Calculated properties

harmonic transition-state theory on r²SCAN+rVV10//rev-vdW-DF2 gives the reaction Mo(CH2CHCH2)Cp(CO)2* + H* → Mo(CH2CHCH2)(CO)2* + CpH* on Mo(110) precovered with 11.4 H per nm² (1.75 nm² cell) (remark: the same calculation in rev-vdW-DF2 missed its lab check on clean surfaces' barriers; an adsorbed state may be short-lived; the barrier may be too high, as the path starts above the reactants' lowest state; only an estimate, as no saddle converged; may be too fast, as any rise to the separated fragments isn't counted) a log10 of the forward rate constant in s⁻¹ at 200 °C, per site at unit coverages of -20.2, a log10 of the forward rate constant in s⁻¹ at 300 °C, per site at unit coverages of -14.1 and a log10 of the forward rate constant in s⁻¹ at 400 °C, per site at unit coverages of -9.8.
harmonic transition-state theory on RPBE//rev-vdW-DF2 predicts that the reaction CH3OH* → CH3* + OH* on Ru(0001) precovered with 1.3 hfac per nm² (1.59 nm² cell, hfac: hexafluoroacetylacetonate) (remark: the barrier may be too high, as the path starts above the reactants' lowest state) has a base-10 logarithm of the forward reaction rate constant in s⁻¹ at 200 °C of -6.7, a base-10 logarithm of the forward reaction rate constant in s⁻¹ at 300 °C of -3.0, a base-10 logarithm of the forward reaction rate constant in s⁻¹ at 400 °C of -0.5, a log10 of the reverse rate constant in s⁻¹ at 300 °C, per site at unit coverages of -8.8 and a log10 of the probability of reaction per impinging gas molecule at 300 °C, provided the layer does not block it of -17.6.
harmonic transition-state theory on rev-vdW-DF2 predicts that cyclo[CH₂CH₂CH₂CH₂CH₂CH]* + * → cyclo[CH₂CH₂CH₂CH₂CHCH]* + H* on RuAl(110) (Al/Ru-terminated) (remark: this method missed its lab check on barriers) has a base-10 logarithm of the forward reaction rate constant in s⁻¹ at 200 °C of 13.0, a base-10 logarithm of the forward reaction rate constant in s⁻¹ at 300 °C of 13.1, a base-10 logarithm of the forward reaction rate constant in s⁻¹ at 400 °C of 13.1 and a log10 of the reverse rate constant in s⁻¹ at 300 °C, per site at unit coverages of 7.3.
harmonic transition-state theory on rev-vdW-DF2 predicts that CHC(O)CO* → CHC(C)O* + O* on Ir(100) (remark: this method missed its lab check on barriers) has a base-10 logarithm of the forward reaction rate constant in s⁻¹ at 200 °C of 4.1, a base-10 logarithm of the forward reaction rate constant in s⁻¹ at 300 °C of 5.6, a base-10 logarithm of the forward reaction rate constant in s⁻¹ at 400 °C of 6.6 and a log10 of the reverse rate constant in s⁻¹ at 300 °C, per site at unit coverages of 5.4.
harmonic transition-state theory on RPBE//rev-vdW-DF2 predicts that the surface step Al(CH₃)₂* + ZrI₄* → Al(CH₃)₂I* + ZrI₃* at the Al-terminated (110) facet of D0_23-type ZrAl₃ (remark: close to its periodic image, so may depend on the cell's size; only an estimate, as no saddle converged) has a log10 of the forward rate constant in s⁻¹ at 200 °C, per site at unit coverages of 3.1, a log10 of the forward rate constant in s⁻¹ at 300 °C, per site at unit coverages of 4.6, a log10 of the forward rate constant in s⁻¹ at 400 °C, per site at unit coverages of 5.7 and a log10 of the reverse rate constant in s⁻¹ at 300 °C, per site at unit coverages of 6.4.
harmonic transition-state theory on optB88-vdW//rev-vdW-DF2 gives the decomposition of chemisorbed or physisorbed SiClF₃ to surface-bound SiF₃ and Cl on Co/Si-terminated CoSi₂(110) (remark: the same calculation in rev-vdW-DF2 missed its lab check on barriers) a base-10 logarithm of the forward reaction rate constant in s⁻¹ at 200 °C of 5.9, a base-10 logarithm of the forward reaction rate constant in s⁻¹ at 300 °C of 7.0, a base-10 logarithm of the forward reaction rate constant in s⁻¹ at 400 °C of 7.7, a log10 of the reverse rate constant in s⁻¹ at 300 °C, per site at unit coverages of 1.0 and a log10 of the reactive sticking coefficient at 300 °C of -5.8.
harmonic transition-state theory on rev-vdW-DF2 gives the reaction Rh(C2H4)(Cp)* → Rh(Cp)* + C2H4* on Rh(100) (remark: this method missed its lab check on barriers; a bond is so stretched that an adsorbate may be little more than its pieces; a pose with a barely broken bond is lower; the barrier may be far too high, as the path may not begin at the reactant's lowest pose) a base-10 logarithm of the forward reaction rate constant in s⁻¹ at 200 °C of 6.0, a base-10 logarithm of the forward reaction rate constant in s⁻¹ at 300 °C of 7.2 and a base-10 logarithm of the forward reaction rate constant in s⁻¹ at 400 °C of 8.0.
harmonic transition-state theory on r²SCAN+rVV10//rev-vdW-DF2 predicts that the bond scission step NiCl₂* → NiCl* + Cl* on the Ni/Si-terminated (111) facet of NiSi at an initial coverage of 5.2 I* per nm² (A = 1.16 nm²) (remark: the same calculation in rev-vdW-DF2 missed its lab check on clean surfaces' barriers; the layer rearranges into a higher form than its reference, and a lower one may exist; it may split as it lands; the barrier may be too high, as the path starts above the reactants' lowest state; the saddle has no imaginary mode on a rigid slab; the saddle is mainly another motion than the bond's breaking) has a base-10 logarithm of the forward reaction rate constant in s⁻¹ at 200 °C of 7.8, a base-10 logarithm of the forward reaction rate constant in s⁻¹ at 300 °C of 8.7 and a base-10 logarithm of the forward reaction rate constant in s⁻¹ at 400 °C of 9.3.
harmonic transition-state theory on r²SCAN+rVV10//rev-vdW-DF2 gives the reaction Si2H6* → SiH3SiH2* + H* on Si-terminated tetragonal MoSi2(112) precovered with 6.5 Br per nm² (1.24 nm² cell) (remark: the same calculation in rev-vdW-DF2 missed its lab check on clean surfaces' barriers; the surface itself rearranges; the layer has a lower arrangement that the search missed) a base-10 logarithm of the forward reaction rate constant in s⁻¹ at 200 °C of 2.5, a base-10 logarithm of the forward reaction rate constant in s⁻¹ at 300 °C of 4.1 and a base-10 logarithm of the forward reaction rate constant in s⁻¹ at 400 °C of 5.1.
harmonic transition-state theory on rev-vdW-DF2 gives the reaction Al(iPr-amd)Cl* → Al(iPr-amd)* + Cl* on Al-terminated Ni2Al3(10-11) (iPr-amd: N,N'-diisopropylacetamidinate) (remark: this method missed its lab check on barriers) a base-10 logarithm of the forward reaction rate constant in s⁻¹ at 200 °C of 2.9, a base-10 logarithm of the forward reaction rate constant in s⁻¹ at 300 °C of 4.9, a base-10 logarithm of the forward reaction rate constant in s⁻¹ at 400 °C of 6.3 and a log10 of the reverse rate constant in s⁻¹ at 300 °C, per site at unit coverages of 6.3.
harmonic transition-state theory on optB88-vdW//rev-vdW-DF2 predicts that the reaction Al(CH3CH(CH2)CH3)3* → Al(CH3CH(CH2)CH3)2* + CH3CH(CH2)CH3* on Al-terminated θ-CuAl2(001) precovered with 1.6 dmap per nm² (1.83 nm² cell, dmap: 1-dimethylamino-2-propoxide) (remark: the same calculation in rev-vdW-DF2 missed its lab check on clean surfaces' barriers; the layer rearranges into a higher form than its reference, and a lower one may exist; an adsorbed state may be short-lived; it may split as it lands; the surface itself rearranges; may be too fast, as any rise to the separated fragments isn't counted) has a base-10 logarithm of the forward reaction rate constant in s⁻¹ at 200 °C of 6.4, a base-10 logarithm of the forward reaction rate constant in s⁻¹ at 300 °C of 7.3 and a base-10 logarithm of the forward reaction rate constant in s⁻¹ at 400 °C of 7.9.
harmonic transition-state theory on RPBE//rev-vdW-DF2 predicts that the reaction Pt(CH3)2(cod)* → Pt(cyclo[CH2CH2CHCHCH2CHCHCH])(CH3)2* + H* on Pt(111) (cod: 1,5-cyclooctadiene) (remark: it probably has a faster way to split; the reactant is unbound in this method, so this means little) has a base-10 logarithm of the forward reaction rate constant in s⁻¹ at 200 °C of 10.2, a base-10 logarithm of the forward reaction rate constant in s⁻¹ at 300 °C of 10.9 and a base-10 logarithm of the forward reaction rate constant in s⁻¹ at 400 °C of 11.4.
harmonic transition-state theory on optB88-vdW//rev-vdW-DF2 gives SiH₃CH₃* → SiH₂CH₃* + H* on CoSi(100) (Co/Si-terminated) with 0.6 nm⁻² of preadsorbed 1,4-diisopropyl-1,4-diazabutadiene (1.56 nm² cell, iPr-dad: 1,4-diisopropyl-1,4-diazabutadiene) (remark: the same calculation in rev-vdW-DF2 missed its lab check on clean surfaces' barriers; an adsorbed state may be short-lived; it may split as it lands) a base-10 logarithm of the forward reaction rate constant in s⁻¹ at 200 °C of 11.0, a base-10 logarithm of the forward reaction rate constant in s⁻¹ at 300 °C of 11.4 and a base-10 logarithm of the forward reaction rate constant in s⁻¹ at 400 °C of 11.7.